First-principles data

Task: estimate the SOGGA result for Zr_Sn in Hf2SnSSe5 [P3m1] (1 out of 4) (remark: doubtful: it includes the strain energy of another functional's geometry).
Answer: substitution energy -2.21 eV